First-principles data

Q: What does LAK with a full core hole on r2SCAN geometries give for an O atom (neighbours Ga at 1.88 Å (which has 4 O), In at 2.22 Å (6 O), In at 2.28 Å (5 O), In at 2.31 Å (6 O)) in a-InGaZnO4 obtained at a quenching rate of 3 K ps⁻¹ (defect-free, quenched sample 2, 1 eV broadening, energy scale calibrated to ZnO's measured peak) (remark: not checked against measurements; a learned potential made the glass)?
A: The peak absorption cross section at the oxygen K edge (1st peak out of 2) is 1.25 Mb and the cross section at the 2nd of 2 maxima in the O K-edge NEXAFS is 0.99 Mb.